Computed values

[LAK on r2SCAN geometries] non-crystalline In–Ga–Zn oxide with [In]:[Ga]:[Zn] = 1:2:1, Ga atom (bonded to 4 O; 3.91 Å from the defect) at an O vacancy (charge +2; the missing O was bonded to 1 In, 1 Ga and 1 Zn; nearest metals In at 2.1 Å, Zn at 2.3 Å, Ga at 2.6 Å, Ga at 3.7 Å and Ga at 3.9 Å) (remark: such values missed their lab check; a learned potential made the glass): quadrupole coupling C_Q of ⁷¹Ga = -13.4 MHz
[r²SCAN] amorphous In-Ga-O with In:Ga = 1:5, Ga atom (bonded to 5 O; to 4 O without the defect; 2.69 Å from the defect) at interstitial H (charge -1; as a hydroxyl; nearest metals Ga at 2.3 Å, Ga at 2.5 Å, Ga at 2.6 Å, Ga at 2.7 Å and Ga at 2.7 Å) (remark: such values missed their lab check; a learned potential made the glass; metals trap two of the electrons, and in HSE06 such forms are almost never as stable as charge +1; includes a lasting rearrangement of the glass): quadrupole coupling C_Q of ⁷¹Ga = -23.5 MHz, field-gradient asymmetry η = 0.40
[LAK on r2SCAN geometries] amorphous Ga-Zn-O with Ga:Zn = 2:1, Ga atom (bonded to 5 O; 3.73 Å from the defect) at interstitial H (charge -1; as H on metal; nearest metals Ga at 1.6 Å, Ga at 2.5 Å, Zn at 2.6 Å, Ga at 2.9 Å and Ga at 3.1 Å) (remark: such values missed their lab check; a learned potential made the glass; usually not the lowest form at this charge): quadrupole coupling C_Q of ⁷¹Ga = -15.9 MHz
[r2SCAN with semicore states] amorphous Ga-Zn-O with Ga:Zn = 5:1, Ga atom (bonded to 4 O at 1.82 to 1.89 Å), defect-free, melt-quenched sample 3 (remark: such values missed their lab check; a learned potential made the glass): quadrupole coupling C_Q of ⁷¹Ga = -18.4 MHz
[HSE06 on r2SCAN geometries] non-crystalline In–Ga–Zn oxide with [In]:[Ga]:[Zn] = 2:3:1, Ga atom (bonded to 5 O; 2.85 Å from the defect) at interstitial H (charge -1; as a hydroxyl; nearest metals Ga at 2.5 Å, In at 2.7 Å, Ga at 2.9 Å, In at 2.9 Å and Ga at 3.1 Å) (remark: such values missed their lab check; a learned potential made the glass; metals trap two of the electrons, and in HSE06 such forms are almost never as stable as charge +1): quadrupole coupling C_Q of ⁷¹Ga = -27.1 MHz
[r²SCAN] amorphous In-Ga oxide (In:Ga = 1:2), Ga atom (bonded to 5 O; 3.33 Å from the defect) at interstitial H (charge -1; as H on metal; nearest metals Ga at 1.5 Å, Ga at 2.5 Å, Ga at 3.0 Å, Ga at 3.1 Å and Ga at 3.3 Å) (remark: such values missed their lab check; a learned potential made the glass; usually not the lowest form at this charge): quadrupole coupling C_Q of ⁷¹Ga = -19.5 MHz, field-gradient asymmetry η = 0.82
[r²SCAN] Ga₂O₃ in the amorphous state, Ga atom (bonded to 4 O; 3.41 Å from the defect) at interstitial H (charge -1; as H on metal; nearest metals Ga at 1.6 Å, Ga at 1.9 Å, Ga at 2.9 Å, Ga at 3.0 Å and Ga at 3.4 Å) (remark: such values missed their lab check; a learned potential made the glass; usually not the lowest form at this charge; includes a lasting rearrangement of the glass): quadrupole coupling C_Q of ⁷¹Ga = -27.6 MHz, field-gradient asymmetry η = 0.46
[r2SCAN with semicore states] amorphous In-Ga-O with In:Ga = 3:1, Ga atom (bonded to 4 O at 1.84 to 1.88 Å), defect-free, melt-quenched sample 6 (remark: such values missed their lab check; a learned potential made the glass): quadrupole coupling C_Q of ⁷¹Ga = -14.9 MHz
[HSE06 on r2SCAN geometries] amorphous In-Ga-Zn oxide (In:Ga:Zn = 3:1:1), Ga atom (bonded to 4 O; 3.05 Å from the defect) at interstitial H (charge -1; as H on metal; nearest metals Zn at 1.6 Å, In at 2.0 Å, In at 2.7 Å, Ga at 3.1 Å and In at 3.4 Å) (remark: such values missed their lab check; a learned potential made the glass; usually not the lowest form at this charge): quadrupole coupling C_Q of ⁷¹Ga = 23.6 MHz
[HSE06 on r2SCAN geometries] amorphous In-Ga oxide (In:Ga = 1:1), Ga atom (bonded to 4 O; 2.45 Å from the defect) at interstitial H (charge +1; as a hydroxyl; nearest metals In at 2.4 Å, Ga at 2.4 Å, Ga at 2.5 Å, In at 2.6 Å and In at 3.8 Å) (remark: such values missed their lab check; a learned potential made the glass): quadrupole coupling C_Q of ⁷¹Ga = 19.2 MHz
[HSE06 on r2SCAN geometries] non-crystalline In–Ga–Zn oxide with [In]:[Ga]:[Zn] = 3:2:1, Ga atom (bonded to 4 O; 3.36 Å from the defect) at interstitial H (charge -1; as a hydroxyl; nearest metals In at 2.6 Å, In at 2.6 Å, Ga at 2.7 Å, In at 2.7 Å and Ga at 3.0 Å) (remark: such values missed their lab check; a learned potential made the glass; it may ionize in a larger cell; metals trap two of the electrons, and in HSE06 such forms are almost never as stable as charge +1): quadrupole coupling C_Q of ⁷¹Ga = 23.3 MHz
[r2SCAN with semicore states] non-crystalline In–Ga–Zn oxide with [In]:[Ga]:[Zn] = 1:3:6, Ga atom (bonded to 5 O at 1.89 to 1.97 Å), defect-free, melt-quenched sample 5 (remark: such values missed their lab check; a learned potential made the glass): quadrupole coupling C_Q of ⁷¹Ga = -14.5 MHz